Calculated properties

amorphous SiOₓ with x = 1.75 (modelled as Si40O70), reaction Si-Si + NH3 → Si-NH2 + H-Si of one molecule with one Si-Si bond, lowest found in a search over such bonds | rev-vdW-DF2 on r²SCAN+rVV10 geometries (remark: barely checked against measurements; the glass is a bond-switching model; probably about 0.2 eV too low, to judge by coupled cluster on molecules) | barrier height ΔE‡ relative to the infinitely separated molecule and glass 1.29 eV